Calculated properties

Calculations on Ca2SrSb2 (#164) with GGA-PBEsol yield a θD from the mean sound velocity of 212.4 K.
Calculations on CdCaAsH (#186) with GGA-PBEsol (remark: without LO-TO splitting) yield a top zone-centre optical mode of 1331 cm⁻¹.
Calculations on Ga2CdTe4 (#166) with optB86b-vdW yield an electronic density of states near the Fermi level (within about 0.2 eV) of 0.186 states/eV per atom.
Calculations on half-Heusler PdYSb (-3.6% biaxial strain parallel to (001)) with optB86b-vdW yield a cell volume per atom of 22.6 Å3/atom.
Calculations on spinel Ni2GeO4 (P = 16 GPa) with vdW-DF2 yield a maximum local spin moment of 1.569 μ_B. In experiments on Ni2GeO4 (cubic, Fd-3m) at ambient pressure, the ordered moment is 2.2 μB (for Ni, 4.2 K).
With mBEEF, we obtain for Cr4MnNiSe8 (#216) a net magnetization of 1.31 μB/atom.
With PET-OMat-S (machine-learned potential), we obtain for Pt8Zr (#139) a cell volume per atom of 16.0 Å3/atom.
Calculations on Mg5CaSe6 (#12) (-1% biaxial strain parallel to (100)) with SevenNet-l3i5+D3(BJ) (machine-learned potential) yield a strain-induced change in total energy of 1.575 meV atom⁻¹ and a direction-averaged in-plane stress σip (positive for tension) of -1.231 GPa.